Computed values

- amorphous-phase Ga<sub>2</sub>O<sub>3</sub>, Ga atom (neighbours O at 1.85, 1.92, 1.93, 1.95 and 1.97 Å; nearest metal Ga at 2.84 Å; 5.08 Å from the defect) at an O vacancy (charge +1; the missing O was bonded to 4 Ga; nearest metals Ga at 1.8 Å, Ga at 2.2 Å, Ga at 2.2 Å, Ga at 2.3 Å and Ga at 3.4 Å): r2SCAN meta-GGA (remark: not checked against measurements; a learned potential made the glass; this method's Ga and In couplings were 30 to 70% too small in two measured radicals; the isotropic part lacks core polarization; this form is never the stable one in HSE06) isotropic ⁶⁹Ga hyperfine coupling 65.4 MHz, principal ⁶⁹Ga hyperfine value (smallest in size) 62.7 MHz, principal ⁶⁹Ga hyperfine value (middle in size) 63.0 MHz, principal ⁶⁹Ga hyperfine value (largest in size) 70.3 MHz